formula & symmetry & theory & result \\
\hline
scandium nickel germanide ScNi2Ge3 & I4/mmm, tetragonal & r²SCAN & mean Bader charge (Sc) 1.63 e; mean Bader charge (Ni) -0.51 e; mean Bader charge (Ge) -0.20 e \\
bismuth copper platinum oxide Bi2CuPtO6 & P21/c, monoclinic & r²SCAN & bulk over shear modulus 2.13; longitudinal sound speed 3.62 km/s; transverse sound speed 1.94 km/s; mean sound speed 2.17 km/s; Debye temperature 274 K; minimum lattice thermal conductivity 0.75 W/(m K) \\
scandium gold aluminum germanide Sc3AuAl3Ge2 & P-62m, hexagonal & r²SCAN & states at the Fermi level 0.60 per eV per atom \\
V2OF5 & P1, triclinic & r2SCAN+U & calculated least direct gap 1.49 eV \\
Pb2YbSbO6 & C2/m, monoclinic & r²SCAN & effective density of valence states at 300 K 5.1e+20 per cm³; distance to the next valence band of its spin 0.03 eV; distance to the valence top of the other spin 0.04 eV \\
C11H11AgN2O3S & P-1, triclinic & r2SCAN+rVV10 & mean Bader basin volume (Ag) 20.7 Å³; mean Bader basin volume (C) 10.1 Å³; mean Bader basin volume (O) 17.0 Å³; mean Bader basin volume (N) 12.5 Å³; mean Bader basin volume (H) 6.2 Å³; mean Bader basin volume (S) 5.0 Å³ \\
intermetallic La2Y3Ga4 & P21/c, monoclinic & r²SCAN & shear modulus 34.5 GPa; Young's modulus 86.8 GPa; Poisson ratio 0.26; density 5.67 g/cm³; hydrostatic bulk modulus 59.6 GPa; universal anisotropy index 0.36 \\
intermetallic ZrGa2Al6 & C2/m, monoclinic & r²SCAN & interband ε2 (3 eV) 24; interband ε2 (5 eV) 4.9 \\